Q: What does GGA-PBEsol give for WN2 in P63/mmc, hexagonal (under uniaxial strain of +2.4% in the [0001] direction)?
A: The elastic strain energy is 14.73 meV atom⁻¹ and the uniaxial stress (tension positive) is 20.99 GPa.

Q: What does GGA-PBE give for Pb5S4Se in C2/m, monoclinic ((001) plane strained biaxially by +1.5%)?
A: The elastic strain energy is 3.557 meV atom⁻¹ and the avg. in-plane stress (+ = tension) is 1.430 GPa.

Q: What does PET-OMat-S (machine-learned potential) give for an isolated sheet of VCl3 (ε_biax = +4.5% in plane)?
A: The elastic strain energy is 18.96 meV atom⁻¹ and the average in-plane stress (tensile positive) is 1.598 N/m.

Task: estimate the GGA-PBEsol result for GeSi7 in R3 (-1.5% biaxial strain in the (0001) plane).
Answer: elastic strain energy 4.863 meV atom⁻¹ and avg. in-plane stress (+ = tension) -2.850 GPa

Q: What does PBE+D3(BJ) give for CuInGeSe4 in I-4 (-1% biaxial strain in the (001) plane)?
A: The elastic strain energy is 0.587 meV atom⁻¹ and the avg. in-plane stress (+ = tension) is -0.381 GPa.

Task: estimate the MACE-MPA-0 (machine-learned potential) result for CsCl-type NiAl ((001) plane strained biaxially by +0.5%).
Answer: elastic strain energy 0.298 meV atom⁻¹ and avg. in-plane stress (+ = tension) 0.801 GPa

Task: estimate the SevenNet-l3i5 (machine-learned potential) result for Ba2RuNbO6 in P4/mmm (+2% biaxial strain in the (001) plane).
Answer: elastic strain energy 10.61 meV atom⁻¹ and avg. in-plane stress (+ = tension) 5.980 GPa

Q: What does PET-MAD-S 1.6 (machine-learned potential) give for Ge5Si9 in R3m (-0.5% biaxial strain in the (10-10) plane)?
A: The elastic strain energy is 0.554 meV atom⁻¹ and the avg. in-plane stress (+ = tension) is -0.858 GPa.

Task: estimate the PET-OMAD-S (machine-learned potential) result for 3R-AgInO2 ((10-10) plane strained biaxially by -2.4%).
Answer: elastic strain energy 13.74 meV atom⁻¹ and avg. in-plane stress (+ = tension) -6.446 GPa

Task: estimate the PBE+D3(BJ) result for HfSeS in P-3m1, trigonal ((0001) plane strained biaxially by -1.5%).
Answer: elastic strain energy 4.535 meV atom⁻¹ and avg. in-plane stress (+ = tension) -2.121 GPa

Task: estimate the GGA-PBE result for an isolated sheet of HfSnSe2Te2 (ε_biax = +4.8% in plane).
Answer: elastic strain energy 36.58 meV atom⁻¹ and average in-plane stress (tensile positive) 2.444 N/m

Q: What does PET-MAD-S 1.6 (machine-learned potential) give for PbZrO3 in P4mm, tetragonal ((001) plane strained biaxially by +2%)?
A: The elastic strain energy is 8.433 meV atom⁻¹ and the avg. in-plane stress (+ = tension) is 4.572 GPa.

Q: What does MACE-MPA-0 (machine-learned potential) give for PdCrO2 in R-3m, rhombohedral ([0001]–[1-100] shear strain: +2.4%) (remark: not the ground state)?
A: The elastic strain energy is 0.705 meV atom⁻¹ and the tangential stress is 0.801 GPa.

Q: What does PET-MAD-S 1.6 (machine-learned potential) give for SnGeSi2O8 in Imm2 (+1.5% uniaxial strain along [010])?
A: The elastic strain energy is 2.737 meV atom⁻¹ and the uniaxial stress (tension positive) is 6.177 GPa.

Q: What does PET-MAD-S 1.6 (machine-learned potential) give for Hf4ZrCN4 in R3m, rhombohedral ((0001) plane strained biaxially by +2%)?
A: The elastic strain energy is 11.48 meV atom⁻¹ and the avg. in-plane stress (+ = tension) is 7.648 GPa.

Task: estimate the Stillinger-Weber (force field) result for Cd2Hg2STe3 in Pm (+2.4% biaxial strain in the (100) plane, other dimensions held).
Answer: elastic strain energy 11.06 meV atom⁻¹ and avg. in-plane stress (+ = tension) 2.233 GPa

Q: What does PET-OMat-S (machine-learned potential) give for ZrNbF6 in Fm-3m (+3% biaxial strain in the (001) plane)?
A: The elastic strain energy is 19.51 meV atom⁻¹ and the avg. in-plane stress (+ = tension) is 5.097 GPa.

Q: What does GGA-PBE give for TaNbP2 in Imm2, orthorhombic ((010) plane strained biaxially by -1.2%)?
A: The elastic strain energy is 4.961 meV atom⁻¹ and the avg. in-plane stress (+ = tension) is -3.868 GPa.

Task: estimate the GGA-PBEsol result for LuGaPAs in Pmm2 (+1.6% biaxial strain in the (010) plane, other dimensions held).
Answer: elastic strain energy 5.823 meV atom⁻¹ and avg. in-plane stress (+ = tension) 2.307 GPa

Task: estimate the GGA-PBEsol result for SnSi4 in R3m, rhombohedral (+1.5% biaxial strain in (0001), no Poisson relaxation).
Answer: elastic strain energy 5.593 meV atom⁻¹ and avg. in-plane stress (+ = tension) 2.611 GPa

Task: estimate the GGA-PBE result for SnSi7C8 in P3m1, trigonal (under uniaxial strain of +1.5% in the [11-20] direction).
Answer: elastic strain energy 3.060 meV atom⁻¹ and uniaxial stress (tension positive) 5.849 GPa

Task: estimate the GGA-PBEsol result for Cd3ZnS3Se in R3m, rhombohedral ((10-10) plane strained biaxially by +2.4%).
Answer: elastic strain energy 7.608 meV atom⁻¹ and avg. in-plane stress (+ = tension) 2.103 GPa

Task: estimate the GGA-PBE result for B20 MnSi (+3% strain along the [110] axis, no transverse cell relaxation) (remark: doubtful).
Answer: elastic strain energy 11.55 meV atom⁻¹

Task: estimate the GFN1-xTB (tight binding) result for hexagonal BN ([1-100]–[11-20] shear strain: +3.38%).
Answer: elastic strain energy 9.882 meV atom⁻¹ and tangential stress 10.20 GPa